Simulation summary

ωB97X-D3(BJ) predicts that the reactant complex of the gas-phase oxidative addition MoHCp(CO)2 + N2H4 → MoH(NH2)2Cp(CO)2 (singlet) has a length of the N-N bond cleaved in the reaction of 1.43 angstrom, a Mayer bond order of the N-N bond cleaved in the reaction of 1.07, a molybdenum–nitrogen distance of the shorter bond formed during the reaction of 2.26 angstrom, a Mayer bond order of the shorter Mo-N bond formed in the reaction of 0.42, a r(Mo–N) for the longer of the bonds formed in the reaction of 3.14 angstrom and a Mayer bond order of the longer Mo-N bond formed in the reaction of 0.00.